* low-cristobalite SiO2(101) (single-silanol coverage: 4.9 nm⁻²), loss peak (mostly the O-H stretch of weakly hydrogen-bonded OH bonded to Si; the lower in wavenumber of 2 such) in the infrared difference spectrum (after less before, reacting groups only, field normal to the surface, 20 cm-1 line width) of the step O-H* + Hf(MeCp)2Me(OMe) → O-Hf(MeCp)2Me* + MeOH, supercell cross-section 1.6 nm²: r²SCAN+rVV10 (remark: not checked against measurements; the product may have lower forms) IR int. loss (normalized per cell, height-matched single line) 17 km/mol
* amorphous InGaZnO4 with 6.9 OH/nm², loss peak (mostly the O-H stretch of hydrogen-bonded OH bonded to Ga and In) in the infrared difference spectrum (after less before, reacting groups only, field normal to the surface, 20 cm-1 line width) of the step O-SiH3* + H2O → O-SiH2(OH)* + H2 (earlier: SiH3(NiPr2) binds at O-H and loses NiPr2 as HNiPr2), supercell cross-section 1.2 nm²: r²SCAN+rVV10 (remark: not checked against measurements; one small patch, and a learned potential made the glass; the product may have lower forms) IR int. loss (normalized per cell, height-matched single line) 10 km/mol